DFT results

Calculations on YK2F5 [Pnma] with DFT-r2SCAN yield a hole effective mass along [100] of 8.0 m0 and a m_h* along b of 49 m0.

With r²SCAN+rVV10, we obtain for AuGaI4 [I-4] a hole eff. mass (ab plane) of 1.3 m0 and a hole effective mass along the c axis of 1.3 m0.

Calculations on wurtz-stannite SnCdAg2S4 with r²SCAN+rVV10 yield a hole effective mass along [100] of 0.34 m0, a hole effective mass along the c axis of 2.0 m0 and a m_h* along b of 2.8 m0.

Calculations on C20H20N6O8Zn [P-1] with r²SCAN+rVV10 yield a hole effective mass along [100] of 2.1 m0.

Calculations on C8H10N2OS [P-1] with r²SCAN+rVV10 yield a hole effective mass along the c axis of 2.3 m0, a m_h* (⊥ bc plane) of 4.1 m0 and a hole mass m_h along the reciprocal axis b* of 42 m0.

Calculations on NaClO2F2 [Cmcm] with DFT-r2SCAN yield a hole effective mass along [100] of 0.97 m0 and a hole effective mass along the c axis of 28 m0.

With r²SCAN+U+rVV10, we obtain for WBr3Cl [P-1] a hole effective mass along a direction 6° from [111] of 2.3 m0, a hole effective mass along a direction 13° from [1−11] of 7.0 m0 and a hole effective mass along a direction 16° from [11−1] of 20 m0.

Calculations on C12H11N5O2S [Pc] with r²SCAN+rVV10 yield a hole effective mass along a direction 4° from [101] of 2.4 m0, an effective hole mass along a direction 20° from the a axis of 5.7 m0 and a m_h* along b of 8.6 m0.

With r²SCAN+rVV10, we obtain for CuLi3I4 [I-42m] a hole eff. mass (ab plane) of 3.5 m0 and a hole effective mass along the c axis of 4.0 m0.

With r²SCAN+rVV10, we obtain for PdTeI2 [P-1] a hole mass 22° off the bc-plane normal of 0.48 m0, a hole effective mass m_h* at 23° from the b* axis of 1.2 m0 and a m_h at 14° to [001] of 1.8 m0.

Calculations on LiEu2AlC4N8 [C2/c] with DFT-r2SCAN yield an effective mass of holes in the [101] direction of 18 m0.

With r²SCAN+U+rVV10, we obtain for MnTiCl6 [P-31m] a hole eff. mass (ab plane) of 7.9 m0 and a hole effective mass along the c axis of 29 m0.

Calculations on NbFeMn2O6 [R3] with r²SCAN+U yield a hole eff. mass (ab plane) of 7.7 m0 and a hole effective mass along the c axis of 43 m0.

Calculations on CoRbBr2F [P2_1/m] with r²SCAN+U+rVV10 yield a m_h* along b of 4.4 m0 and a hole effective mass along the c axis of 13 m0.

With DFT-r2SCAN, we obtain for RbLiHfF6 [P-31c] a hole eff. mass (ab plane) of 25 m0 and a hole effective mass along the c axis of 17 m0.

Calculations on Cr2Rb3CsO8 [P-3m1] with DFT-r2SCAN yield a hole eff. mass (ab plane) of 7.3 m0 and a hole effective mass along the c axis of 9.8 m0.

Calculations on C11H12N6O3 [Cc] with r²SCAN+rVV10 yield a m_h* (12° from c*) of 2.2 m0 and an effective hole mass along a direction 12° from the a axis of 7.0 m0.

Calculations on InCd2BiO6 [R3] with DFT-r2SCAN yield a hole eff. mass (ab plane) of 5.0 m0 and a hole effective mass along the c axis of 3.1 m0.

Calculations on HfO2 [P4_2/nmc] with DFT-r2SCAN yield a hole eff. mass (ab plane) of 2.0 m0 and a hole effective mass along the c axis of 1.7 m0.

Calculations on Na2Mg5(PO4)4 [P-1] with DFT-r2SCAN yield a m_h* (3° from b) of 2.8 m0 and a hole mass 5° off the bc-plane normal of 29 m0.

Calculations on PtCaSr3O6 [R-3c] with DFT-r2SCAN yield a hole eff. mass (ab plane) of 2.8 m0 and a hole effective mass along the c axis of 1.4 m0.

Calculations on Mg2Bi3Sb3O14 [R-3m] with DFT-r2SCAN yield a hole eff. mass (ab plane) of 4.1 m0 and a hole effective mass along the c axis of 5.8 m0.

Calculations on AcKS2 [R-3m] with r²SCAN+rVV10 yield a hole eff. mass (ab plane) of 2.6 m0 and a hole effective mass along the c axis of 5.5 m0.

With DFT-r2SCAN, we obtain for LiTl3Te2S6 [C2/m] a hole effective mass along a direction 13° from [10−1] of 0.22 m0, a m_h* along b of 0.50 m0 and a hole effective mass along a direction 6° from [101] of 0.70 m0.

With r²SCAN+rVV10, we obtain for SnPb2CaSe4 [P2/m] a m_h* along b of 0.090 m0, a hole mass 14° off the bc-plane normal of 0.097 m0 and a m_h at 14° to [001] of 0.10 m0.

Calculations on BiRbSeS [R3m] with r²SCAN+rVV10 yield a hole eff. mass (ab plane) of 1.2 m0 and a hole effective mass along the c axis of 6.5 m0.

With r²SCAN+rVV10, we obtain for C13H10I2N2O [C2/c] a hole effective mass along a direction 11° from [101] of 1.4 m0, a m_h* along b of 13 m0 and a m_h at 27° to [001] of 20 m0.

With r²SCAN+U, we obtain for MoSnF6 [P-1] a hole mass 24° off the bc-plane normal of 2.1 m0, a hole effective mass along a direction 2° from [111] of 2.4 m0 and a hole effective mass along a direction 12° from [01−1] of 9.0 m0.

Calculations on MoSr3N4 [Pmn2_1] with DFT-r2SCAN yield a m_h* along b of 1.9 m0, a hole effective mass along [100] of 3.1 m0 and a hole effective mass along the c axis of 4.2 m0.

With r²SCAN+rVV10, we obtain for BiTm2Tl3Se6 [C2/m] a m_h* (3° from c*) of 0.21 m0, an effective hole mass along a direction 3° from the a axis of 0.49 m0 and a m_h* along b of 0.51 m0.

With r²SCAN+rVV10, we obtain for C8H24Cl4N2Pb [Cmc2_1] a hole effective mass along the c axis of 0.45 m0 and a m_h* along b of 0.47 m0.

With DFT-r2SCAN, we obtain for KSrBe2B2O6F [P6_3/m] a hole eff. mass (ab plane) of 2.2 m0.